Q: What does PBEsol give for the band of the Hf-O stretch of O bonded to C and Hf (mixed with the rock of CH3 bonded to C; skeletal bend at CH bonded to two C and O; 2 modes per cell) at the reacting site after the step O-H* + Hf(OiPr)4 → O-Hf(OiPr)3* + iPrOH on α-cristobalite SiO$_2$(101) with a single-silanol density of 4.9 nm⁻² (A$_{cell}$ = 1.6 nm²) (remark: not checked against measurements; another conformer than in r2SCAN+rVV10; the product may have lower forms; rough, from few k-points)?
A: The infrared band strength per cell, summed over the two in-plane axes is 200 km/mol.